gas-phase reaction TaO(OMe)3 → TaO(OMe)2 + OMe by r2SCAN-D4//PBE0-D3(BJ) (remark: not checked against measurements) -> bond-breaking enthalpy at 298 K 459.4 kJ mol⁻¹
the gas-phase reaction GaMe2(nBu) → GaMe2 + nBu by r2SCAN-D4//PBE0-D3(BJ) (remark: not checked against measurements) -> bond-breaking enthalpy at 298 K 275.4 kJ mol⁻¹
gas-phase reaction TaF4(OH) → TaF3(OH) + F by r2SCAN-D4//PBE0-D3(BJ) -> bond-breaking enthalpy at 298 K 587.3 kJ mol⁻¹
the gas-phase reaction InMe2(NHiPr) → InMe2 + NHiPr by CCSD(T)//PBE0-D3(BJ) (remark: not checked against measurements) -> bond-breaking enthalpy at 298 K 300.4 kJ mol⁻¹